Q: What does r2SCAN give for Y₂FeZn [P4/mmm]?
A: The Y 4d orbital occupancy per atom is 2.4, the occupied Y 4d band centre relative to EF is -1.57 eV, the Fe 3d orbital occupancy per atom is 6.7, the occupied Fe 3d band centre relative to EF is -2.20 eV, the Zn 3d orbital occupancy per atom is 9.9 and the occupied Zn 3d band centre relative to EF is -7.15 eV.

Q: What does r2SCAN+rVV10 give for Ca₂InGaSe₅ [Cmc2₁]?
A: The principal EFG component Vzz at the In site is 2.90 ×10²¹ V/m², the asymmetry parameter of the electric field gradient at In is 0.21, the magnitude of CQ(In) is 54.2 MHz, the highest zero-field quadrupole resonance frequency of the In nuclei is 9.00 MHz, the principal EFG component Vzz at the Ga site is -3.31 ×10²¹ V/m² and the asymmetry parameter of the electric field gradient at Ga is 0.65.

Task: estimate the r2SCAN result for CaYAg2Ga4 [Amm2].
Answer: NN Ga–Ga separation 2.56 Å, shortest Ag–Ga bond length 2.74 Å, shortest Y–Ga bond length 3.05 Å and shortest Ca–Ag bond length 3.06 Å

Q: What does r2SCAN give for Cs₂KNp₃O₁₂ [R3̄m]?
A: The shortest Np–O bond length is 1.81 Å, the shortest K–O bond length is 2.87 Å and the shortest Cs–O bond length is 3.09 Å.

Task: estimate the r2SCAN result for Ba₃ScTe₂O₉ [P3̄m1].
Answer: reflectivity for light of wavelength 450 nm 21 %, reflectivity for light of wavelength 550 nm 16 %, reflectivity for light of wavelength 633 nm 15 % and reflectivity for light of wavelength 650 nm 15 %

Task: estimate the r2SCAN result for Ca2Zn3AlGe4 [P-4m2].
Answer: interband ε2 at 3 eV 24 and interband ε2 at 5 eV 7.0

Q: What does r2SCAN+U give for Fr₃Co₂F₇ [I4/mmm]?
A: The energy above the convex hull is 33 meV/atom, the mass density is 6.99 g/cc and the DFT+SOC formation energy is -2.625 eV/atom.

Q: What does r2SCAN give for Ba₂Pd₄In₃Ga [P4̄m2]?
A: The unscreened Drude ħω_p is 4.12 eV, the lowest principal unscreened plasma frequency is 2.79 eV, the lowest plasmon energy is 10.19 eV, the localized surface plasmon resonance quality factor −ε1/ε2 at 633 nm is 0.92, the solar-weighted absorptance of an optically thick sample is 33 % and the T_vis of a 10 nm film is 41 %.

Task: estimate the r2SCAN+rVV10 result for RbKCrS3 [C2/c].
Answer: Rb 4p orbital occupancy per atom 6.0, mean energy of the filled rubidium 4p states measured from the valence band edge -10.81 eV, K 3p orbital occupancy per atom 6.0, mean energy of the filled potassium 3p states measured from the valence band edge -13.52 eV, Cr 3d orbital occupancy per atom 4.7 and mean energy of the filled chromium 3d states measured from the valence band edge -2.43 eV

Q: What does r2SCAN give for Li2LaAlO4 [I-42m]?
A: The La 5d orbital occupancy per atom is 1.2, the mean energy of the filled lanthanum 5d states measured from the valence band edge is -2.10 eV, the La 4f orbital occupancy per atom is 0.2, the mean energy of the filled lanthanum 4f states measured from the valence band edge is -1.32 eV, the Al 3p orbital occupancy per atom is 0.7 and the mean energy of the filled aluminum 3p states measured from the valence band edge is -2.57 eV.

Q: What does r2SCAN+rVV10 give for Al₂Te₅ [Cmc2₁]?
A: The mh* (DOS) is 3.5 m_0, the valence band effective density of states Nv at 300 K is 1.7e+20 cm^-3 and the splitting of the top two valence bands is 0.00 eV.

Q: What does r2SCAN give for MoRhPt3 [Cm]?
A: The perceptual lightness L* is 87, the CIE a* is 0.00, the CIE b* is 0.00 and the CIELAB chroma C* is 1.